Computed values

With r2SCAN+rVV10, we obtain for mu-Ni₆Ta₇ (101̄1) (film 4.2 angstroms in thickness) an E_surf of 3.26 J/m2.

With r²SCAN, we obtain for a freestanding sheet of SrS₂O₆ (strontium dithionate) in R3, No. 146 (number of layers: 1) (remark: doubtful: it includes the strain energy of another functional's geometry) an E_f of -1.90 eV per atom.

With MS1, we obtain for S substituting for Se (6-fold site) in YSc6Se8 in I4/mmm (1 in 16) a density of electronic states g(E) within roughly 0.4 eV on either side of the Fermi level of 0.413 states/eV per atom.

With HSE, we obtain for NiAl₁₅Pd₁₂Pt₄La₈ in I4̄m2, No. 119 a density of electronic states g(E) within roughly 0.4 eV on either side of the Fermi level of 0.583 states/eV per atom.